Simulation summary

Crystal & Theory & Remark & Result \\
\hline
Fm-3m BaSe(100) on R-3m RbSmO2(10-14) & r2SCAN+rVV10 with HSE06 band edges & 4f levels left out & valence-band offset (BaSe minus RbSmO2) 0.739 eV; conduction-band offset (BaSe minus RbSmO2) -1.48 eV \\
PtGe(001)/ZnSe(100) stack & r2SCAN+rVV10 & - & smallest cross-interface atomic separation 2.51 Å; interface dipole Δ 0.189 eV \\
Ir(110)/Dy2O3(110) stack & r2SCAN+rVV10 & this method failed a lab check: work of separation & work per unit area to separate the interface into two free surfaces 2.47 J m⁻² \\
NiAl(110)/PrCd(110) stack & r2SCAN+rVV10 & - & work per unit area to separate the interface into two free surfaces 2.29 J m⁻²; smallest cross-interface atomic separation 2.65 Å; contact potential difference Φ(NiAl) − Φ(PrCd) 1.47 eV \\
P63/mmc Zr(0001) on Pm-3m NbIr3(111) & r2SCAN+rVV10 & - & work per unit area to separate the interface into two free surfaces 5.20 J m⁻²; smallest cross-interface atomic separation 2.59 Å; contact potential difference Φ(Zr) − Φ(NbIr3) -0.940 eV \\
Fm-3m Co2MnSn(111) on Fm-3m NiSi2(111) & r2SCAN+rVV10 & - & work per unit area to separate the interface into two free surfaces 4.31 J m⁻²; smallest cross-interface atomic separation 2.22 Å; contact potential difference Φ(Co2MnSn) − Φ(NiSi2) -0.492 eV \\
NaF(100)/SnF4(001) heterointerface & r2SCAN+rVV10 with HSE06 band edges & - & valence-band offset (NaF minus SnF4) 3.99 eV; conduction-band offset (NaF minus SnF4) 7.29 eV \\
Fm-3m Al(100) on R-3m KPrS2(10-14), fit 2 & r2SCAN+rVV10 with HSE06 band edges & this method failed a lab check: a barrier's change between two metals on one substrate; 4f levels left out & n-SBH 0.848 eV; p-SBH 2.23 eV \\
RbAgO(100)/WSe2(0001) heterointerface & r2SCAN+rVV10 with HSE06 band edges & - & valence-band offset (RbAgO minus WSe2) 0.356 eV; conduction-band offset (RbAgO minus WSe2) 1.82 eV \\
Pt(111) on top of Cu2HgSiS4(010) & r2SCAN+rVV10 with HSE06 band edges & this method failed a lab check: a barrier's change between two metals on one substrate & n-SBH 0.885 eV; p-SBH 0.755 eV \\
KF(100)/MgO(100) heterointerface & r2SCAN+rVV10 with HSE06 band edges & - & valence-band offset (KF minus MgO) -2.85 eV; conduction-band offset (KF minus MgO) -1.14 eV \\
1L-LaOCl/1L-GaTe & r2SCAN+rVV10 with HSE06 band edges & - & conduction-band offset (LaOCl minus GaTe) 1.34 eV \\